DFT results

compound	space group	theory	remark	ΔH_mix relative to InGa3As3Sb (Cm) and InAl3As3Sb (Cm) [meV atom⁻¹]
ordered In0.25Al0.25Ga0.5As0.75Sb0.25	Cm, No. 8	PBE	doubtful: it includes the strain energy of another functional's geometry	7.991